{"compound": "monoclinic HfO2", "space_group": "P21/c", "system": "Fe on Hf's site, charge 0, spin 2, about C1 symmetry, nucleus: O with 1 Fe at 1.89 Å and 2 Hf at 2.08 to 2.09 Å, 1.89 Å from the atom with the most spin", "method": "r²SCAN on HSE06 geometries", "remark": "the ground state is unsure; in a test radical the isotropic part was over 25% off the all-electron value", "¹⁷O Fermi contact term [MHz]": -5.65, "electron–nuclear dipolar coupling constant T for ¹⁷O (A∥ = A_iso + 2T) [MHz]": 2.66}
{"compound": "α-quartz silica", "space_group": "P3221", "system": "Mg–vacancy defect pair (MgSi–VO), charge -1, spin 1/2, about C1 symmetry, nucleus: O with 2 Si at 1.61 Å, 1.61 Å from the atom with the most spin", "method": "r²SCAN on HSE06 geometries", "remark": "in a test radical the isotropic part was over 25% off the all-electron value", "¹⁷O Fermi contact term [MHz]": -82.5, "electron–nuclear dipolar coupling constant T for ¹⁷O (A∥ = A_iso + 2T) [MHz]": -8.27}